Simulation summary

Calculations on (111) cleavage with Li replacing Ir atoms at the fracture plane in Ir (iridium) (Fm3̄m) (3.91 Li per nm² or 1 per 4 primitive cells of the plane, neutral cell, cut between atomic planes 2.22 Å apart) with PBEsol on rescaled r²SCAN geometries (remark: not checked against measurements) yield a change in unrelaxed cleavage energy per Li atom with respect to the pristine crystal of 0.07 eV, an ideal cleavage strength (rigid separation, estimated at the opening where the r2SCAN stress peaks) of 42.3 GPa and a peak traction change Δσ_max/σ_max,0 relative to the pure crystal (estimated at the r²SCAN peak opening) of -5.4 %.